Computed values

Task: estimate the AMSET without the carriers' screening of phonons (r2SCAN's bands fitted to HSE06's, with spin-orbit coupling) result for Pb4Te3S (R-3m) (temperature: 600, bands: hse06, carriers: holes, doping: 19).
Answer: thermoelectric power from AMSET for 10¹⁹ holes/cm³ at 600 K 239 μV K⁻¹, p-type PF_max (AMSET, 600 K) 24.7 μW/(cm K²), maximum p-type power factor along the best axis at 600 K from AMSET 25.0 μW/(cm K²), AMSET p-type PF_best/PF_worst at 600 K and the optimal doping for the best axis 1.0 and maximum p-type thermoelectric figure of merit at 600 K (assumed κL) 0.51

Task: estimate the AMSET without the carriers' screening of phonons (r2SCAN's bands fitted to HSE06's, with spin-orbit coupling) result for Y2Sc2Te2Se3S2 (P-1) (temperature: 600, bands: hse06, carriers: holes, doping: 19).
Answer: thermoelectric power from AMSET for 10¹⁹ holes/cm³ at 600 K 349 μV K⁻¹

Task: estimate the AMSET without the carriers' screening of phonons (r2SCAN's bands fitted to HSE06's, with spin-orbit coupling) result for the copper gold niobium selenide Cu3Au3Nb2Se8 (R3m) (temperature: 600, bands: hse06, carriers: holes, doping: 19).
Answer: thermoelectric power from AMSET for 10¹⁹ holes/cm³ at 600 K 483 μV K⁻¹, p-type PF_max (AMSET, 600 K) 31.1 μW/(cm K²), maximum p-type power factor along the best axis at 600 K from AMSET 34.1 μW/(cm K²), AMSET p-type PF_best/PF_worst at 600 K and the optimal doping for the best axis 1.4 and maximum p-type thermoelectric figure of merit at 600 K (assumed κL) 1.17

Task: estimate the AMSET without the carriers' screening of phonons (r2SCAN's bands fitted to HSE06's, with spin-orbit coupling) result for CuAgAsP3 (P21/c).
Answer: thermoelectric power from AMSET for 10¹⁹ holes/cm³ at 600 K 392 μV K⁻¹ and Fröhlich scattering rate for holes in the pristine material at 600 K 25.7 per ps

Q: What does AMSET, without screening, in r2SCAN with spin-orbit coupling give for Na2ZnPbSn4 intermetallic (P1) (temperature: 600, carriers: holes, doping: 19)?
A: The thermoelectric power from AMSET for 10¹⁹ holes/cm³ at 600 K is 335 μV K⁻¹.

Q: What does AMSET without the carriers' screening of phonons (r2SCAN's bands fitted to HSE06's, with spin-orbit coupling) give for ZnSnAsP (I212121)?
A: The thermoelectric power from AMSET for 10¹⁹ holes/cm³ at 600 K is 377 μV K⁻¹, the Fröhlich scattering rate for holes in the pristine material at 600 K is 31.3 per ps, the relative contribution of polar optical phonons to hole scattering in the pure crystal at 600 K is 89 % and the AMSET electrical conductivity at 600 K for a hole concentration of 10¹⁹ cm⁻³ is 119 S/cm.

Q: What does AMSET without the carriers' screening of phonons (r2SCAN's bands fitted to HSE06's, with spin-orbit coupling) give for the rubidium indium telluride RbIn5Te8 (I-4m2) (temperature: 600, bands: hse06, carriers: holes, doping: 19)?
A: The thermoelectric power from AMSET for 10¹⁹ holes/cm³ at 600 K is 398 μV K⁻¹, the p-type PF_max (AMSET, 600 K) is 2.6 μW/(cm K²), the maximum p-type power factor along the best axis at 600 K from AMSET is 3.5 μW/(cm K²), the AMSET p-type PF_best/PF_worst at 600 K and the optimal doping for the best axis is 1.6 and the maximum p-type thermoelectric figure of merit at 600 K (assumed κL) is 0.14.

Q: What does AMSET without the carriers' screening of phonons (r2SCAN's bands fitted to HSE06's, with spin-orbit coupling) give for Tl2ZnSiTe4 (I-42m) (temperature: 600, bands: hse06, carriers: holes, doping: 19)?
A: The thermoelectric power from AMSET for 10¹⁹ holes/cm³ at 600 K is 398 μV K⁻¹, the p-type PF_max (AMSET, 600 K) is 4.6 μW/(cm K²), the maximum p-type power factor along the best axis at 600 K from AMSET is 11.1 μW/(cm K²), the AMSET p-type PF_best/PF_worst at 600 K and the optimal doping for the best axis is 4.5 and the maximum p-type thermoelectric figure of merit at 600 K (assumed κL) is 0.22.

Q: What does AMSET without the carriers' screening of phonons (r2SCAN's bands fitted to HSE06's, with spin-orbit coupling) give for the gold indium telluride AuIn5Te8 (P-42m) (temperature: 600, bands: hse06, carriers: holes, doping: 19)?
A: The thermoelectric power from AMSET for 10¹⁹ holes/cm³ at 600 K is 340 μV K⁻¹, the p-type PF_max (AMSET, 600 K) is 10.0 μW/(cm K²), the maximum p-type power factor along the best axis at 600 K from AMSET is 16.4 μW/(cm K²), the AMSET p-type PF_best/PF_worst at 600 K and the optimal doping for the best axis is 650.0 and the maximum p-type thermoelectric figure of merit at 600 K (assumed κL) is 0.34.